First-principles data

compound	space group	case	theory	remark	result
InN₆Sc₅	C2/m	-	DFT (PBE)	doubtful: it includes the strain energy of another functional's geometry	formation energy from the elements -1.53 eV atom⁻¹
Pd₅Zr	F4̄3m	-	optB88-vdW	doubtful: it includes the strain energy of another functional's geometry	formation energy from the elements -0.43 eV atom⁻¹
AlBaCdSi₂	P3m1	-	DFT (PBE)	-	crystallographic density Dx 4.237 g/cm^3; average nearest-neighbor distance 2.774 Å; lattice constant a 4.375 Å; c 7.868 Å; average nearest-neighbor distance at the 6-coordinate Ba site 3.364 Å
In2Ga3AlN6	P3m1	-1.6% biaxial strain in the (11-20) plane	GFN1-xTB (tight binding)	-	E(ε) − E(0) 3.868 meV per atom; mean in-plane normal stress in the tension-positive convention -2.761 GPa
ordered Ta₀.₅Nb₀.₅PO₅	Pm	-	DFT (PBEsol)	-	conduction-band effective mass 1.51 mₑ
ScAlO3	C2/m	-	DFT (PBE)	-	conduction-band effective mass 1.40 mₑ
Pt4AgLiIn2	P4/mmm	-	PET-OMat-S (machine-learned potential)	without LO-TO splitting	top zone-centre optical mode 363 cm^-1
Na2InCrO4	C2/m	-	DFT (PBE)	-	V/N 11.7 Å^3/atom